At the r2SCAN level, an O atom (bonded to 1 Hf at 1.94 Å and 1 Zr at 2.11 Å with an angle of 152°; 4.1 Å into the orthorhombic Hf0.5Zr0.5O2 from the electrode's outer plane that the polarization points away from) in a stack of orthorhombic Hf0.5Zr0.5O2 between W(001) electrodes (remark: one small model of the interface) shows a ground-state net Bader charge on the oxygen atom of -1.29 e and an electron gain Δn at the core-hole site (bands within ~1 eV of EF) of -0.02.
At the r2SCAN level, interstitial N in bixbyite In2O3 (Ia-3) (charge +3) shows a mean QTAIM charge q(O) of 2 atoms 3.7 Å from the centre of the defect of -1.27 e, a Bader charge of one O atom 3.8 Å from the defect center of -1.27 e and a mean QTAIM charge q(O) of 2 atoms 4.0 Å from the centre of the defect of -1.27 e.
According to r2SCAN on r2SCAN+rVV10 geometries, an O atom (bonded to O, and to O of the surface) of intact adsorbed O3 on amorphous InGaZnO₄ with a surface OH density of 6.9 nm⁻² (θ = 0.86 nm⁻²) (remark: one small patch, and a learned potential made the glass; the surface is metastable, as it has a lower form; a bond of the surface opens) has a net Bader charge of the oxygen atom in the ground state of -0.05 e.
According to r2SCAN on r2SCAN+rVV10 geometries, a surface O atom (bonded to 2 H and Al; 0.1 Å below the adsorbate-free surface's top heavy atom) beside reacted HCl (split into Cl (on Al) and H (on O)) on amorphous Al₂O₃ with a surface OH density of 7.2 nm⁻² (θ = 0.90 nm⁻²) (remark: one small patch, and a learned potential made the glass; the surface is metastable, as it has a lower form; other products may be lower) has a net Bader charge of the oxygen atom in the ground state of -1.42 e and an O Bader charge (core-hole state, incl. hole charge) of -1.03 e.
According to r2SCAN, bromine replacing oxygen (Br_O) in monoclinic hafnium oxide (P2₁/c) (charge +3, on the O site with 3 Hf at 2.04 to 2.14 Å, atom: O with 1 Br at 2.00 Å and 3 Hf at 2.16 to 2.31 Å, 2.0 Å from the defect) has a net Bader charge on O in the ground state of -1.10 e and a change in O Bader charge relative to the perfect crystal of 0.19 e.
At the r2SCAN level, sulfur replacing oxygen (S_O) in rutile tin dioxide (P4₂/mnm) (charge 0, atom: O with 3 Sn at 2.03 to 2.10 Å, 2.8 Å from the defect) shows a net Bader charge on O in the ground state of -1.29 e and a change in O Bader charge relative to the perfect crystal of 0.00 e.
According to r2SCAN on r2SCAN+rVV10 geometries, an O atom (bonded to C, and to Si and Co of the surface) of intact adsorbed HCHO on bare CoSi2(111), ending in a Si-Co-Si trilayer (coverage 0.91 per nm²) has a net Bader charge of the oxygen atom in the ground state of -1.29 e, an O Bader charge (core-hole state, incl. hole charge) of -0.82 e and a core-hole-induced increase in the adsorbate's Bader electron count (overestimates CT) of 0.53.
According to r2SCAN, tin replacing silicon paired with interstitial hydrogen (Sn_Si–Hᵢ) in α-quartz silica (charge -1, atom: O with 1 Si at 1.58 Å and 1 Sn at 2.08 Å, 1.7 Å from the defect) has a net Bader charge on O in the ground state of -1.49 e and a change in O Bader charge relative to the perfect crystal of 0.13 e.